r2SCAN-D4//ωB97X-D3(BJ) run on gas-phase dissociative ionization e⁻ + SnH2(OMe2) → SnH2⁺ (as loosely held pieces) + Me2O + 2 e⁻ (remark: not checked against measurements) finished: thermochemical threshold at 0 K = 8.50 eV